Computed values

compound	symmetry	theory	maximum ρλ over the transport axes [×10⁻¹⁶ Ω m²]
Ca2CoIr3Ge4	P-4m2	r2SCAN	55.0
ordered CaGa0.75Al0.25	Pmm2	r2SCAN	47.3
Ti5Si2P2	Cmce	r2SCAN	46.9
Ca3MgAg8	R3m	r2SCAN	16.4
ScNbZn6	P4/mmm	r2SCAN	34.9
Sc2In3	Fdd2	r2SCAN	26.6
AgVS2	P6_3/mmc	r2SCAN	945
Ti2VPdN	P4/mmm	r2SCAN	50.0